Calculated properties

Within r2SCAN+rVV10, BiSb3S6 (P21/m) is found to have a shear modulus of 17.0 GPa, a Young's modulus of 43.9 GPa, a Poisson ratio of 0.29, a density of 5.10 g/cm³, a hydrostatic bulk modulus of 31.8 GPa and a universal anisotropy index of 1.8.
Within r2SCAN, MgTi2CoIr2Al2 (P-4m2) is found to have a shear modulus of 92.1 GPa, a Young's modulus of 235 GPa, a Poisson ratio of 0.28, a density of 8.96 g/cm³, a hydrostatic bulk modulus of 177 GPa and a universal anisotropy index of 0.99.
Within r2SCAN+U, Fe5CuO8 (F-43m, No. 216) is found to have a shear modulus of 67.5 GPa, a Young's modulus of 180 GPa, a Poisson ratio of 0.34, a density of 5.21 g/cm³, a hydrostatic bulk modulus of 183 GPa and a universal anisotropy index of 0.20.
Within r2SCAN, monoclinic zinc diarsenide is found to have a shear modulus of 34.7 GPa, a Young's modulus of 87.4 GPa, a Poisson ratio of 0.26, a density of 5.12 g/cm³, a hydrostatic bulk modulus of 60.3 GPa and a universal anisotropy index of 0.43. In experiments on it, the density is 5.08 g/cm³ and the bulk modulus is 56 GPa.
In4PdIrY2 (Amm2, No. 38) was studied in r2SCAN, where its shear modulus equals 37.0 GPa, its Young's modulus equals 98.6 GPa, its Poisson ratio equals 0.33, its density equals 8.87 g/cm³, its hydrostatic bulk modulus equals 96.4 GPa and its universal anisotropy index equals 1.5.
Within r2SCAN+U, GaVMoO6 (P42nm) is found to have a shear modulus of 121 GPa, a Young's modulus of 312 GPa, a Poisson ratio of 0.29, a density of 5.59 g/cm³, a hydrostatic bulk modulus of 245 GPa and a universal anisotropy index of 0.88.
BaFe2P2O8 (P1, No. 1) was studied in r2SCAN+U, where its shear modulus equals 41.7 GPa, its Young's modulus equals 106 GPa, its Poisson ratio equals 0.27, its density equals 4.51 g/cm³, its hydrostatic bulk modulus equals 65.7 GPa and its universal anisotropy index equals 0.94.
CdPbO3 (Pnma, No. 62) was studied in r2SCAN, where its shear modulus equals 51.9 GPa, its Young's modulus equals 139 GPa, its Poisson ratio equals 0.34, its density equals 9.13 g/cm³, its hydrostatic bulk modulus equals 145 GPa and its universal anisotropy index equals 0.09.
Within r2SCAN+rVV10, MnBa2S4 (I4/mmm, No. 139) is found to have a shear modulus of 24.9 GPa, a Young's modulus of 64.9 GPa, a Poisson ratio of 0.30, a density of 4.42 g/cm³, a hydrostatic bulk modulus of 55.1 GPa and a universal anisotropy index of 0.31.
C14 Be2Cr was studied in r2SCAN, where its shear modulus equals 168 GPa, its Young's modulus equals 346 GPa, its Poisson ratio equals 0.03, its density equals 4.09 g/cm³, its hydrostatic bulk modulus equals 123 GPa and its universal anisotropy index equals 0.01. Experimentally, Be2Cr (P63/mmc) has a density of 4.245 g/cm³ (X-ray density).
Ca5Zr3F22 (P21212) was studied in r2SCAN, where its shear modulus equals 41.4 GPa, its Young's modulus equals 108 GPa, its Poisson ratio equals 0.30, its density equals 4.06 g/cm³, its hydrostatic bulk modulus equals 90.5 GPa and its universal anisotropy index equals 0.52.
Mg5SrBa6 (Immm, No. 71) was studied in r2SCAN, where its shear modulus equals 8.3 GPa, its Young's modulus equals 21.1 GPa, its Poisson ratio equals 0.26, its density equals 3.21 g/cm³, its hydrostatic bulk modulus equals 14.8 GPa and its universal anisotropy index equals 2.9.
Zn5Au5Ca2 (Pmmm, No. 47) was studied in r2SCAN, where its shear modulus equals 32.9 GPa, its Young's modulus equals 88.2 GPa, its Poisson ratio equals 0.34, its density equals 10.3 g/cm³, its hydrostatic bulk modulus equals 91.4 GPa and its universal anisotropy index equals 0.14.
Nb2Li6O7 (P-1, No. 2) was studied in r2SCAN, where its shear modulus equals 67.1 GPa, its Young's modulus equals 165 GPa, its Poisson ratio equals 0.23, its density equals 3.83 g/cm³, its hydrostatic bulk modulus equals 98.3 GPa and its universal anisotropy index equals 1.0.
Within r2SCAN, CoMn3V2Si2 (R3m, No. 160) is found to have a shear modulus of 165 GPa, a Young's modulus of 411 GPa, a Poisson ratio of 0.25, a density of 7.23 g/cm³, a hydrostatic bulk modulus of 271 GPa and a universal anisotropy index of 0.00.
AlCoY4 (F-43m, No. 216) was studied in r2SCAN, where its shear modulus equals 27.3 GPa, its Young's modulus equals 70.8 GPa, its Poisson ratio equals 0.30, its density equals 4.91 g/cm³, its hydrostatic bulk modulus equals 57.9 GPa and its universal anisotropy index equals 0.01.
Within r2SCAN, BaTa5O8 (P4/m) is found to have a shear modulus of 97.9 GPa, a Young's modulus of 252 GPa, a Poisson ratio of 0.29, a density of 10.8 g/cm³, a hydrostatic bulk modulus of 196 GPa and a universal anisotropy index of 1.1.
Within r2SCAN, CrAu8 (I4/mmm) is found to have a shear modulus of 21.4 GPa, a Young's modulus of 61.2 GPa, a Poisson ratio of 0.43, a density of 17.3 g/cm³, a hydrostatic bulk modulus of 148 GPa and a universal anisotropy index of 0.80.
Within r2SCAN, TaTi3Sc2N6 (C2/m, No. 12) is found to have a shear modulus of 192 GPa, a Young's modulus of 468 GPa, a Poisson ratio of 0.22, a density of 6.77 g/cm³, a hydrostatic bulk modulus of 276 GPa and a universal anisotropy index of 0.09.
Within r2SCAN+rVV10, SnZnBaSb2 (Cmc2_1, No. 36) is found to have a shear modulus of 21.4 GPa, a Young's modulus of 53.9 GPa, a Poisson ratio of 0.26, a density of 6.03 g/cm³, a hydrostatic bulk modulus of 34.2 GPa and a universal anisotropy index of 1.1.
Within r2SCAN+U, SrV3O7 (Pnma) is found to have a shear modulus of 29.9 GPa, a Young's modulus of 72.4 GPa, a Poisson ratio of 0.21, a density of 3.88 g/cm³, a hydrostatic bulk modulus of 20.3 GPa and a universal anisotropy index of 6.4.
Tl3VS4 (thallium vanadium sulfide) (I-43m, No. 217) was studied in r2SCAN+rVV10, where its shear modulus equals 8.6 GPa, its Young's modulus equals 23.6 GPa, its Poisson ratio equals 0.37, its density equals 6.23 g/cm³, its hydrostatic bulk modulus equals 30.0 GPa and its universal anisotropy index equals 5.0. In the lab, it shows a density of 6.24 g/cm³ (cubic).
ZrP2Se6 (R3, No. 146) was studied in r2SCAN+rVV10, where its shear modulus equals 12.5 GPa, its Young's modulus equals 30.4 GPa, its Poisson ratio equals 0.21, its density equals 4.26 g/cm³, its hydrostatic bulk modulus equals 16.0 GPa and its universal anisotropy index equals 1.5.
Pt2La3Ge3 (Cmcm, No. 63) was studied in r2SCAN, where its shear modulus equals 41.4 GPa, its Young's modulus equals 107 GPa, its Poisson ratio equals 0.29, its density equals 8.85 g/cm³, its hydrostatic bulk modulus equals 82.4 GPa and its universal anisotropy index equals 0.10.
Within r2SCAN, SnRhV6 (Pm-3, No. 200) is found to have a shear modulus of 86.6 GPa, a Young's modulus of 221 GPa, a Poisson ratio of 0.27, a density of 7.68 g/cm³, a hydrostatic bulk modulus of 163 GPa and a universal anisotropy index of 0.26.
Within r2SCAN, PdNb3 (Cmmm, No. 65) is found to have a shear modulus of 59.8 GPa, a Young's modulus of 162 GPa, a Poisson ratio of 0.36, a density of 9.35 g/cm³, a hydrostatic bulk modulus of 187 GPa and a universal anisotropy index of 0.36.
Within r2SCAN, Al3InAg4La2 (P-4m2, No. 115) is found to have a shear modulus of 30.8 GPa, a Young's modulus of 81.9 GPa, a Poisson ratio of 0.33, a density of 6.79 g/cm³, a hydrostatic bulk modulus of 79.5 GPa and a universal anisotropy index of 0.47.
Within r2SCAN, Rh2MoO6 (P42/mnm) is found to have a shear modulus of 68.2 GPa, a Young's modulus of 188 GPa, a Poisson ratio of 0.38, a density of 6.85 g/cm³, a hydrostatic bulk modulus of 251 GPa and a universal anisotropy index of 11.
Within r2SCAN+rVV10, AuCu2GeTe4 (I-42m, No. 121) is found to have a shear modulus of 18.9 GPa, a Young's modulus of 51.5 GPa, a Poisson ratio of 0.36, a density of 6.98 g/cm³, a hydrostatic bulk modulus of 61.5 GPa and a universal anisotropy index of 0.89.
Within r2SCAN, Sn3AuMg4 (P4/mmm, No. 123) is found to have a shear modulus of 12.2 GPa, a Young's modulus of 34.0 GPa, a Poisson ratio of 0.40, a density of 6.13 g/cm³, a hydrostatic bulk modulus of 55.9 GPa and a universal anisotropy index of 0.16.
Within r2SCAN+rVV10, LaTe3 (lanthanum tritelluride) (Cmcm, No. 63) is found to have a shear modulus of 23.7 GPa, a Young's modulus of 59.9 GPa, a Poisson ratio of 0.26, a density of 6.70 g/cm³, a hydrostatic bulk modulus of 37.8 GPa and a universal anisotropy index of 1.8. Experiment gives LaTe3 (Cmcm) a density of 6.88 g/cm³ (orthorhombic (pseudotetragonal)).
Within r2SCAN, ScVGe (I4/mmm) is found to have a shear modulus of 58.9 GPa, a Young's modulus of 147 GPa, a Poisson ratio of 0.25, a density of 5.26 g/cm³, a hydrostatic bulk modulus of 95.8 GPa and a universal anisotropy index of 1.7.